Computed values

Task: estimate the r²SCAN result for hardystonite (Ca2ZnSi2O7).
Answer: mass per unit volume 3.42 g cm⁻³, energy relative to competing phases 8 meV/atom and atomization energy per atom 5.90 eV/atom
As measured, it has a density of 3.4 g/cm³ (hardystonite, natural mineral, from specific gravity).

Q: What does r²SCAN give for trigonal LiZnAlF6 (P312, #149)?
A: The mass per unit volume is 3.95 g cm⁻³ and the atomization energy per atom is 4.60 eV/atom.

Task: estimate the r²SCAN result for monoclinic ZrCu5Al7H (Cm, #8).
Answer: mass per unit volume 5.34 g cm⁻³, atomization energy per atom 4.04 eV/atom and density of states at the Fermi energy 0.262 per eV per atom

Task: estimate the DFT-LDA result for rhombohedral Ba3AlSnF5 (R-3m, #166).
Answer: mass per unit volume 5.22 g cm⁻³

Task: estimate the GGA-PBE result for cubic lanthanum hexaboride (LaB6) (Pm-3m, #221).
Answer: mass per unit volume 4.72 g cm⁻³, atomization energy per atom 6.52 eV/atom and density of states at the Fermi energy 0.12 per eV per atom
Experimentally, it has a density of 4.68 g/cm³ (single crystal, grown in Al flux) and a cohesive energy of 6.249 eV per atom (atomisation enthalpy at 298 K, laser-induced fluorescence).

Q: What does r²SCAN give for LiAlTe2 (I-42d)?
A: The mass per unit volume is 3.98 g cm⁻³, the energy relative to competing phases is -57 meV/atom and the atomization energy per atom is 3.28 eV/atom.

Task: estimate the r²SCAN result for GeNbS2 (P-6m2).
Answer: mass per unit volume 5.04 g cm⁻³, atomization energy per atom 4.71 eV/atom and density of states at the Fermi energy 0.351 per eV per atom

Q: What does r2SCAN+rVV10 give for tetragonal LiCd2InTe4 (I-42m, #121)?
A: The mass per unit volume is 5.30 g cm⁻³ and the atomization energy per atom is 2.75 eV/atom.

Q: What does r2SCAN+rVV10 give for monoclinic K2Au2ZrTe4 (C2, #5)?
A: The mass per unit volume is 5.86 g cm⁻³, the energy relative to competing phases is 173 meV/atom and the atomization energy per atom is 3.51 eV/atom.

Task: estimate the r²SCAN result for tetragonal Ta9O21(AsO4) (I-4, #82).
Answer: mass per unit volume 7.41 g cm⁻³, energy relative to competing phases -18 meV/atom and atomization energy per atom 7.09 eV/atom

Q: What does r²SCAN give for tetragonal Dy5Pd2Cd (I4/mcm, #140)?
A: The mass per unit volume is 9.26 g cm⁻³, the energy relative to competing phases is 38 meV/atom and the density of states at the Fermi energy is 0.94 per eV per atom.

Task: estimate the GGA-PBE result for ThCr2Si2-type KNi2Se2 (I4/mmm).
Answer: mass per unit volume 5.09 g cm⁻³, energy relative to competing phases 52 meV/atom, atomization energy per atom 3.64 eV/atom and density of states at the Fermi energy 1.18 per eV per atom

Q: What does GGA-PBE give for tetragonal Y2Cu5As5 (I4/mmm, #139)?
A: The mass per unit volume is 7.04 g cm⁻³, the energy relative to competing phases is 30 meV/atom, the atomization energy per atom is 3.93 eV/atom and the density of states at the Fermi energy is 0.18 per eV per atom.

Q: What does r2SCAN+rVV10 give for half-Heusler HfCoSb?
A: The mass per unit volume is 11.00 g cm⁻³, the energy relative to competing phases is -251 meV/atom and the atomization energy per atom is 5.53 eV/atom.

Task: estimate the r²SCAN result for cubic dysprosium dihydride (DyH2) (Fm-3m, #225).
Answer: mass per unit volume 7.86 g cm⁻³ and density of states at the Fermi energy 0.21 per eV per atom
As measured, it has a density of 7.76 g/cm³ (fluorite).

Q: What does r2SCAN+rVV10 give for orthorhombic Zn2BeS3 (Imm2, #44)?
A: The mass per unit volume is 3.72 g cm⁻³, the energy relative to competing phases is 16 meV/atom and the atomization energy per atom is 3.79 eV/atom.

Q: What does r2SCAN+rVV10 give for orthorhombic molybdenum trioxide (MoO3) (Ama2, #40)?
A: The mass per unit volume is 4.83 g cm⁻³, the energy relative to competing phases is 30 meV/atom and the atomization energy per atom is 5.70 eV/atom.
When MoO3 (molybdite, orthorhombic, Pnma) is measured, the density is 4.692 g/cm³ (294 K). When MoO3 (rhombic, Pnma) is measured, the cohesive energy is 5.5367 eV per atom (0 K).

Task: estimate the r²SCAN result for orthorhombic NiCuZn (Imm2, #44).
Answer: mass per unit volume 8.97 g cm⁻³, energy relative to competing phases 56 meV/atom, atomization energy per atom 3.45 eV/atom and density of states at the Fermi energy 0.38 per eV per atom

Q: What does r²SCAN give for monoclinic CsRbZnO2 (C2/m, #12)?
A: The mass per unit volume is 5.09 g cm⁻³ and the atomization energy per atom is 3.12 eV/atom.

Task: estimate the r2SCAN+rVV10 result for orthorhombic NbO2I (Pnma, #62).
Answer: mass per unit volume 5.42 g cm⁻³, energy relative to competing phases -20 meV/atom and atomization energy per atom 5.71 eV/atom

Task: estimate the GGA-PBEsol result for monoclinic Li4MoO5 (C2/c, #15).
Answer: mass per unit volume 3.35 g cm⁻³

Q: What does r2SCAN+rVV10 give for Rb2Si5O11 (C2)?
A: The mass per unit volume is 2.70 g cm⁻³, the energy relative to competing phases is 51 meV/atom and the atomization energy per atom is 6.05 eV/atom.

Task: estimate the r2SCAN+rVV10 result for tetragonal YOs2Si2 (I4/mmm, #139).
Answer: mass per unit volume 10.54 g cm⁻³, energy relative to competing phases -94 meV/atom, atomization energy per atom 7.01 eV/atom and density of states at the Fermi energy 0.51 per eV per atom

Task: estimate the GGA-PBE result for BaTaN2 (P4/nmm).
Answer: mass per unit volume 8.28 g cm⁻³, energy relative to competing phases 132 meV/atom, atomization energy per atom 6.12 eV/atom and density of states at the Fermi energy 0.60 per eV per atom